Simulation summary

Q: What does r2SCAN give for Zn3InSi [Pm]?
A: The magnetic moment per atom is 0.0 μB/atom.

Task: estimate the r2SCAN+U+rVV10 result for Pb3MnO4 [P63/m].
Answer: ρ 7.54 g/cm3

Task: estimate the r2SCAN result for B2 Mg1 O6 Zr1 [C2/c].
Answer: ΔH_f -3.0 eV per atom

Task: estimate the G₀W₀@HSE06 with spin-orbit coupling result for Ge1 Te1 [R-3m] (start: HSE06).
Answer: energy margin of the topological classification (G0W0) 0.24 eV, E_inv (G0W0, negative for inverted bands) 0.24 eV and lasting inversion energy E_inv at the G_0W_0 level 0.24 eV

Q: What does r2SCAN give for Au1 Bi1 W5 [Pm]?
A: The ρ is 16.71 g/cm3, the decomposition energy (negative if stable) is 57 meV atom⁻¹, the cohesive energy per atom is 6.45 eV per atom and the electronic DOS g(E_F) is 0.42 per eV per atom.

Q: What does r2SCAN+rVV10 give for MoCoPd3P5 [P4/nmm]?
A: The magnetic moment per atom is 0.0 μB/atom.

Q: What does r2SCAN give for Al2 B2 N4 O1 Zn1 [P21]?
A: The mean atomic volume is 10 Å3/atom.

Q: What does r2SCAN+DMFT at 600 K with a fixed double counting, paramagnetic give for L12 Ni3Ge (double counting: fixed, bands: r2scan, kelvin: 600)?
A: The PM-state E_gap (DMFT) is 0.0 eV, the maximum persistent local moment μ_loc (one Cartesian component, paramagnetic DMFT) is 0.08 μ_B and the largest equal-time local moment ⟨m_z²⟩^(1/2) from dynamical mean-field theory (DMFT) is 0.99 μ_B.

Q: What does r2SCAN give for Mn2PtO6 [P42/mnm]?
A: The ρ is 7.61 g/cm3, the decomposition energy (negative if stable) is 6 meV atom⁻¹ and the cohesive energy per atom is 4.78 eV per atom.

Q: What does r2SCAN give for Ce1 Ge2 Ti1 [Pbcm]?
A: The ΔH_f is -0.5 eV per atom.

Q: What does r2SCAN give for Cu1 Ni1 V2 [P21/m]?
A: The magnetic moment per atom is 0.0 μB/atom.

Q: What does PBEsol give for the (10-10) surface of Hf2ZrNi9 [P-3m1] (no spin)?
A: The work function Φ is 4.2 eV.